| crystal | space group | system | method | result |
|---|---|---|---|---|
| InP | P63mc | wurtzite structure, in shear on (10-10) along [-12-10], other stresses relaxed | RPBE | Cauchy shear stress τ under 21% shear deformation 4.87 GPa; Cauchy shear stress τ under 24.5% shear deformation 5.17 GPa; Cauchy shear stress τ under 28% shear deformation 5.33 GPa; Cauchy shear stress τ under 31.5% shear deformation 5.32 GPa; Cauchy shear stress τ under 35% shear deformation 4.92 GPa |
| Al3Ru2 | I4/mmm | Os2Al3-type structure, in shear on (010) along [100], other stresses relaxed | r2SCAN | Cauchy shear stress τ under 21% shear deformation 23.0 GPa |